{"compound": "YGaAl₂N₄", "space_group": "Pmm2", "system": "[010] axis strained uniaxially by +1.2%", "method": "r2SCAN+D3(BJ)-ATM", "energy relative to the unstrained cell [meV/atom]": 0.699, "uniaxial stress, positive in tension [GPa]": 1.504}
{"compound": "CsVOBrCl₃", "space_group": "P1", "system": "+2% (100) biaxial strain, out-of-plane dimension fixed", "method": "DFT (PBEsol)", "energy relative to the unstrained cell [meV/atom]": 1.292, "mean in-plane stress, positive in tension [GPa]": 0.343}
{"compound": "In5As3SO2", "space_group": "Pmm2", "system": "+1.6% uniaxial strain along [100], other dimensions held", "method": "DFT (PBEsol)", "energy relative to the unstrained cell [meV/atom]": 1.854, "uniaxial stress, positive in tension [GPa]": 1.412}
{"compound": "Ga3PAs2", "space_group": "P3m1", "system": "+1.5% uniaxial strain along [0001], other dimensions held", "method": "DFT (PBEsol)", "energy relative to the unstrained cell [meV/atom]": 1.971, "uniaxial stress, positive in tension [GPa]": 2.240}
{"compound": "Ba₂Ag₂SeTeF₂", "space_group": "P4mm", "system": "+1.5% equibiaxial strain in (100)", "method": "DFT (PBEsol)", "energy relative to the unstrained cell [meV/atom]": 2.897, "mean in-plane stress, positive in tension [GPa]": 1.338}
{"compound": "Mg2BrI3", "space_group": "Pm", "system": "-3% uniaxial strain along [010]", "method": "DFT (LDA)", "energy relative to the unstrained cell [meV/atom]": 4.479, "uniaxial stress, positive in tension [GPa]": -1.620}
{"compound": "SrMgAl₄", "space_group": "P6/mmm", "system": "[112̄0] axis strained uniaxially by +2%", "method": "rVV10", "remark": "doubtful: the k-mesh, or the interpolation on it, may be too coarse", "energy relative to the unstrained cell [meV/atom]": 1.433, "uniaxial stress, positive in tension [GPa]": 1.364}
{"compound": "half-Heusler TiPtGe", "space_group": "F4̄3m", "system": "-1.5% equibiaxial strain in (110)", "method": "DFT (PBEsol)", "energy relative to the unstrained cell [meV/atom]": 7.151, "mean in-plane stress, positive in tension [GPa]": -4.537}
{"compound": "MgAgCl₃", "space_group": "R3̄", "system": "+4.5% (0001) biaxial strain, out-of-plane dimension fixed", "method": "DFT (PBEsol)", "energy relative to the unstrained cell [meV/atom]": 9.108, "mean in-plane stress, positive in tension [GPa]": 2.884}
{"compound": "ZnTe", "system": "+6.75% [001]/[110] shear strain", "method": "PET-MAD-S 1.6+D3(BJ) (machine-learned potential)", "energy relative to the unstrained cell [meV/atom]": 13.21, "shear stress [GPa]": 2.277}
{"compound": "Ir₃Ga₂Al", "space_group": "P4/mmm", "system": "+1.5% equibiaxial strain in (001)", "method": "DFT (r2SCAN)", "energy relative to the unstrained cell [meV/atom]": 7.300, "mean in-plane stress, positive in tension [GPa]": 5.176}
{"compound": "Pb₂MgSSe₂", "space_group": "Imm2", "system": "under uniaxial strain of +1.5% in the [100] direction, other dimensions fixed", "method": "PET-OMat-S (machine-learned potential)", "energy relative to the unstrained cell [meV/atom]": 1.527, "uniaxial stress, positive in tension [GPa]": 1.240}
{"compound": "ordered GaSb₀.₇₅P₀.₂₅", "space_group": "P4̄3m", "system": "[111] axis strained uniaxially by -3%", "method": "CHGNet 0.3.0 (machine-learned potential)", "energy relative to the unstrained cell [meV/atom]": 2.550, "uniaxial stress, positive in tension [GPa]": -0.998}
{"compound": "Na₂ThAs₂", "space_group": "P3̄m1", "system": "-1.2% equibiaxial strain in (112̄0)", "method": "DFT (r2SCAN)", "energy relative to the unstrained cell [meV/atom]": 2.206, "mean in-plane stress, positive in tension [GPa]": -1.149}
{"compound": "SiP", "space_group": "R-3m", "system": "+2% biaxial strain in the (0001) plane", "method": "rev-vdW-DF2", "energy relative to the unstrained cell [meV/atom]": 9.533, "mean in-plane stress, positive in tension [GPa]": 3.644}
{"compound": "MnPt₅", "space_group": "Cmmm", "system": "+2% equibiaxial strain in (010)", "method": "HISS", "remark": "doubtful", "energy relative to the unstrained cell [meV/atom]": 10.03, "mean in-plane stress, positive in tension [GPa]": 5.072}
{"compound": "Cu₂CdGeTe₄", "space_group": "I4̄2m", "system": "[001] axis strained uniaxially by +1.6%", "method": "DFT (PBEsol)", "energy relative to the unstrained cell [meV/atom]": 0.823, "uniaxial stress, positive in tension [GPa]": 0.584}
{"compound": "InGa₂P₃", "space_group": "I4̄m2", "system": "+1.5% equibiaxial strain in (001)", "method": "DFT (r2SCAN)", "energy relative to the unstrained cell [meV/atom]": 3.679, "mean in-plane stress, positive in tension [GPa]": 1.823}
{"compound": "CuAu-ordered GaAlAs2", "space_group": "P-4m2", "system": "-2.25% biaxial strain in the (100) plane", "method": "GFN1-xTB (tight binding)", "energy relative to the unstrained cell [meV/atom]": 8.346, "mean in-plane stress, positive in tension [GPa]": -2.628}
{"compound": "ordered Ta₀.₅Nb₀.₅CoSi", "space_group": "P4̄m2", "system": "+1.5% (001) biaxial strain, out-of-plane dimension fixed", "method": "MACE-MPA-0 (machine-learned potential)", "energy relative to the unstrained cell [meV/atom]": 9.321, "mean in-plane stress, positive in tension [GPa]": 6.386}
{"compound": "wurtzite MgSe", "space_group": "P63mc", "system": "-0.75% uniaxial strain along [11-20]", "method": "SevenNet-0+D3(BJ) (machine-learned potential)", "energy relative to the unstrained cell [meV/atom]": 0.196, "uniaxial stress, positive in tension [GPa]": -0.323}
{"compound": "ordered Hf₀.₅Ti₀.₅Ge₂", "space_group": "Amm2", "system": "-2.4% equibiaxial strain in (001)", "method": "PET-OMat-S (machine-learned potential)", "energy relative to the unstrained cell [meV/atom]": 12.92, "mean in-plane stress, positive in tension [GPa]": -5.235}
{"compound": "BaSiF₆", "space_group": "R3̄m", "system": "[0001] axis strained uniaxially by +3%", "method": "DFT (LDA)", "energy relative to the unstrained cell [meV/atom]": 3.743, "uniaxial stress, positive in tension [GPa]": 3.606}
{"compound": "monoclinic Ba₂BiTaO₆", "system": "[001] axis strained uniaxially by -1%", "method": "DFT (r2SCAN)", "energy relative to the unstrained cell [meV/atom]": 0.835, "uniaxial stress, positive in tension [GPa]": -1.690}
{"compound": "YbHgSn", "space_group": "P6₃mc", "system": "+2% equibiaxial strain in (0001)", "method": "hybrid DFT (HSE06)", "energy relative to the unstrained cell [meV/atom]": 8.054, "mean in-plane stress, positive in tension [GPa]": 2.300}
{"compound": "t-HfO₂", "system": "+2.4% (100) biaxial strain, out-of-plane dimension fixed", "method": "rev-vdW-DF2", "energy relative to the unstrained cell [meV/atom]": 13.86, "mean in-plane stress, positive in tension [GPa]": 8.557}
{"compound": "Na₃AuO", "space_group": "Pm3̄m", "system": "+1% equibiaxial strain in (001)", "method": "PBEsol+D3(BJ)", "energy relative to the unstrained cell [meV/atom]": 0.996, "mean in-plane stress, positive in tension [GPa]": 0.909}
{"compound": "Zn4S2SeTe", "space_group": "Pm", "system": "-0.8% uniaxial strain along [100]", "method": "DFT (PBEsol)", "energy relative to the unstrained cell [meV/atom]": 0.481, "uniaxial stress, positive in tension [GPa]": -0.873}
{"compound": "Ba₂MgS₂Br₂", "space_group": "I4/mmm", "system": "-1% equibiaxial strain in (100)", "method": "DFT (r2SCAN)", "energy relative to the unstrained cell [meV/atom]": 1.468, "mean in-plane stress, positive in tension [GPa]": -0.816}
{"compound": "AlB₂N₃", "space_group": "I4̄m2", "system": "+1% (001) biaxial strain, out-of-plane dimension fixed", "method": "PET-OMat-S (machine-learned potential)", "energy relative to the unstrained cell [meV/atom]": 3.115, "mean in-plane stress, positive in tension [GPa]": 6.626}
{"compound": "In2Ga2Se3Te", "space_group": "Cm", "system": "+1% biaxial strain in the (100) plane", "method": "r2SCAN+rVV10", "energy relative to the unstrained cell [meV/atom]": 1.670, "mean in-plane stress, positive in tension [GPa]": 0.928}
{"compound": "LaHfNbO₆", "space_group": "P3̄1c", "system": "+1% equibiaxial strain in (0001)", "method": "DFT (r2SCAN)", "energy relative to the unstrained cell [meV/atom]": 2.651, "mean in-plane stress, positive in tension [GPa]": 2.954}